DFT results

Task: estimate the r²SCAN result for Sr2PtIn3Ga4 (space group P-4m2).
Answer: mean atomic volume 23.4 Å³ per atom

Q: What does rSCAN give for BaAlSiF (space group P4/nmm) (remark: doubtful: it includes the strain energy of another functional's geometry)?
A: The formation energy per atom is -1.80 eV per atom.

Q: What does MACE-MPA-0 (machine-learned potential) give for HfNi4Zn2Ge (space group P4/mmm) (remark: doubtful: it relaxed to a cell whose proportions differ from the given one's by over 8%)?
A: The GH is 46.28 GPa, the VRH Young's modulus is 125.6 GPa, the elastic stiffness c11 is 207.0 GPa, the elastic stiffness c12 is 93.11 GPa, the elastic stiffness c13 is 137.3 GPa and the elastic stiffness c33 is 171.9 GPa.

Task: estimate the optB88-vdW result for C2H6N10S2 (space group P-1) (+1% biaxial (001) strain at constant perpendicular cell length).
Answer: theoretical band gap 2.27 eV